Calculated properties

RuH2(PF3)4* → RuH2(PF3)3* + PF3* on RuAl(100) with Al termination and a C2H5 precoverage of 4.3 per nm², 1.61 nm² cell by r2SCAN+rVV10//rev-vdW-DF2 (remark: the same calculation in rev-vdW-DF2 missed its lab check on clean surfaces' barriers; the barrier may be too high, as the path starts above the reactants' lowest state) -> TS energy vs. gas-phase reactant 0.90 eV
H loss from adsorbed SiH3CH3 to give SiH2CH3* and H* on the Co/Si termination of CoSi(100) after preadsorption of 3.4 CH2CHCH2/nm², 1.17 nm² cell by r2SCAN+rVV10//rev-vdW-DF2 (remark: the same calculation in rev-vdW-DF2 missed its lab check on clean surfaces' barriers; the barrier may be too high, as the path starts above the reactants' lowest state; the layer rearranges into a higher form than its reference, and a lower one may exist; the slab's lower magnetic state isn't used) -> TS energy vs. gas-phase reactant -0.58 eV, change in transition-state energy from the clean surface, with both energies relative to the gas 0.66 eV
NbI5(ads) → NbI4(ads) + I(ads) on Si-terminated NbSi2(10-12), CH3-precovered at 6.5 nm⁻², 1.53 nm² cell by rev-vdW-DF2 (remark: this method missed its lab check on clean surfaces' barriers; the barrier may be far too high, as the path may not begin at the reactant's lowest pose; the surface itself rearranges; the layer rearranges into a higher form than its reference, and a lower one may exist; may include a further rebuilding of the surface) -> TS energy vs. gas-phase reactant 0.81 eV
the reaction HCHO* → HCO* + H* on Ru(0001) precovered with 3.1 Me-amd per nm², 1.59 nm² cell, Me-amd: N,N'-dimethylacetamidinate by optB88-vdW//rev-vdW-DF2 (remark: the same calculation in rev-vdW-DF2 missed its lab check on clean surfaces' barriers; any barrier to entering the layer is left out) -> TS energy vs. gas-phase reactant -1.04 eV
the reaction SiH3Cl* → SiH2Cl* + H* on Si-terminated TaSi2(10-12) precovered with 9.2 Cl per nm², 1.53 nm² cell by r2SCAN+rVV10//rev-vdW-DF2 (remark: the same calculation in rev-vdW-DF2 missed its lab check on clean surfaces' barriers; the layer has a lower arrangement that the search missed; the barrier may be too high, as the path starts above the reactants' lowest state; the surface itself rearranges; counts from the reactant's rearranged layer; the top may be too high, as its layer is in a higher form than the reactant's; may include a further rebuilding of the surface; the layer is metastable) -> TS energy vs. gas-phase reactant 1.41 eV
reaction Rh(cod)(Cp)* → Rh(cyclo[CH2CH2CHCHCH2CHCHCH])(Cp)* + H* on Rh(211) precovered with 7.9 O per nm², 1.78 nm² cell, cod: 1,5-cyclooctadiene by RPBE//rev-vdW-DF2 (remark: the barrier may be too high, as the path starts above the reactants' lowest state; the layer rearranges into a higher form than its reference, and a lower one may exist) -> TS energy vs. gas-phase reactant 3.45 eV, change in transition-state energy from the clean surface, with both energies relative to the gas 2.74 eV
elementary step CH3CH2I* → CH3CHI* + H* on PF3-covered Ir(111) with 2.9 preadsorbed PF3 per nm², 1.03 nm² cell by optB88-vdW//rev-vdW-DF2 (remark: the same calculation in rev-vdW-DF2 missed its lab check on clean surfaces' barriers; any barrier to entering the layer is left out; further bonds break past the saddle) -> TS energy vs. gas-phase reactant -0.24 eV
elementary step H2O2* → OOH* + H* on (CH3)3CN-covered Mo(110) with 2.9 preadsorbed (CH3)3CN per nm², 1.75 nm² cell by rev-vdW-DF2 (remark: this method missed its lab check on clean surfaces' barriers; only an estimate, as no saddle converged; a reactant or product has no intact minimum) -> TS energy vs. gas-phase reactant -1.02 eV
the reaction AlH2(acac)* → AlH2* + acac* on Al-terminated Ni2Al3(10-11), acac: acetylacetonate by optB88-vdW//rev-vdW-DF2 (remark: the same calculation in rev-vdW-DF2 missed its lab check; the saddle has no imaginary mode on a rigid slab; the barrier may be far too high, as the path may not begin at the reactant's lowest pose) -> TS energy vs. gas-phase reactant -2.28 eV
the reaction SiH2Cl2* → SiH2Cl* + Cl* on Si-terminated PtSi(011) (axes b < a < c) precovered with 15.8 Si per nm², 1.58 nm² cell by RPBE//rev-vdW-DF2 (remark: the search may have missed a lower arrangement of the layer) -> TS energy vs. gas-phase reactant 0.93 eV
the reaction HCl* → Cl* + H* on Si-terminated CoSi2(111) precovered with 5.4 N per nm², 1.12 nm² cell by rev-vdW-DF2 (remark: this method missed its lab check on clean surfaces' barriers; the surface itself rearranges; counts from the reactant's rearranged layer; may include a further rebuilding of the surface; the layer is metastable) -> TS energy vs. gas-phase reactant -0.05 eV, change in transition-state energy from the clean surface, with both energies relative to the gas -0.04 eV
SiH3N(CH3)2* → SiH2N(CH3)2* + H* on Cl-precovered, Si-terminated tetragonal MoSi2(112) (8.1 Cl/nm²), 1.24 nm² cell by RPBE//rev-vdW-DF2 (remark: the layer has a lower arrangement that the search missed; the saddle has no imaginary mode on a rigid slab; the surface itself rearranges; may include a further rebuilding of the surface) -> TS energy vs. gas-phase reactant 2.33 eV